cubic diamond (Fd-3m) with 0.781% substitution of C by As (dopant density 1.4×10²¹ cm⁻³), neutral dopants in a periodic supercell, undoped r2SCAN lattice parameters, without SOC by TASK on r2SCAN geometries (remark: the same calculation in HSE06 missed its lab check) → m*e,opt of the undoped host in the RBA at matched carrier density 0.386 m_e, unscreened plasma frequency ħω_p (rigid-band model of the undoped host, same electron density) 2.22 eV